DFT results

[PET-MAD-S 1.6 (machine-learned potential)] YPd3Ge (space group P4mm): lowest optical phonon at the zone centre (negative if imaginary) = 82.97 cm⁻¹
[DFT-PBEsol] InAlSe3 (space group R-3c): formation energy = -0.53 eV per atom
[r2SCAN+D3(BJ)] In2Sn (space group Fm-3m): theoretical band gap = 0.00 eV
[PBEsol+D3(BJ)] MgS (magnesium sulfide) (space group P63mc) (remark: doubtful: it includes the strain energy of another functional's geometry): formation energy = -1.49 eV per atom; vs experiment: MgS (Fm-3m): formation enthalpy -82.2 kcal/mol (marked doubtful in source)
[SevenNet-l3i5 (machine-learned potential)] Ca2AlTaO6 (space group P4/mmm): formation energy = -2.99 eV per atom
[rigid-ion Morse (force field)] Sr3Zr2SnO9 (space group P4/mmm): bulk modulus = 173 GPa
[PBE+D3(BJ)] LaOCl (space group P4/nmm): theoretical band gap = 4.09 eV
[DFT-r2SCAN] Zr3MoN4 (space group Cmmm): volume = 11.6 Å³ per atom
[DFT-PBEsol] Cs5Sr2Bi3 (space group I4/mmm): formation energy = -0.55 eV per atom
[PET-MAD-S 1.6 (machine-learned potential)] SnSiGe2 (space group P-4m2), -1% biaxial strain in the (001) plane: volume = 24.6 Å³ per atom
[DFT-r2SCAN] NbWReS6, sheet, +2.4% biaxial strain in its plane: mean distance to the nearest neighbour = 2.421 Å, height between the outermost atoms = 3.135 Å, shortest distance from S to its first shell of neighbours = 2.395 Å, longest distance from S to its first shell of neighbours = 2.474 Å
[DFT-PBE] Ba3CaP2O (space group P4/mmm): volume = 34.4 Å³ per atom